Simulation summary

cubic Fe2CoRh (#216) | GGA-PBE | net spin moment: 2.10 Bohr magnetons per atom
hexagonal Gd2Nb3N5 (#194) | r2SCAN meta-GGA | net spin moment: 1.40 Bohr magnetons per atom
orthorhombic SbBr2F (#40) | r2SCAN+D4 | net spin moment: 0.00 Bohr magnetons per atom
monoclinic KSbO2 (#15) | HSE06 hybrid DFT | net spin moment: 0.00 Bohr magnetons per atom
orthorhombic MgS2 (#58) | r2SCAN meta-GGA | net spin moment: 0.00 Bohr magnetons per atom
triclinic Mn7V2O10 (#2) | r2SCAN+U (remark: the magnetic order is undecided) | net spin moment: 0.26 Bohr magnetons per atom
rhombohedral Li4HgP2 (#166) | r2SCAN meta-GGA | net spin moment: 0.00 Bohr magnetons per atom
hexagonal LiCu2Sn (#194) | r2SCAN meta-GGA | net spin moment: 0.00 Bohr magnetons per atom